Calculated properties

amorphous SiO2 of low density, one CH4 molecule, at one cell's bottleneck, in a ring of 10 Si and 10 O atoms, centred 2.07 Å from the nearest atom of the undisturbed glass, closest contact H to O 2.31 Å; rev-vdW-DF2 on r²SCAN+rVV10 geometries (remark: not checked against measurements; the glass is a bond-switching model); bottleneck energy of the easiest permeation path through the glass, relative to the permeant in vacuum 0.84 eV; Ea for diffusion (highest transition state on the easiest route through the glass vs. the most stable site) 1.09 eV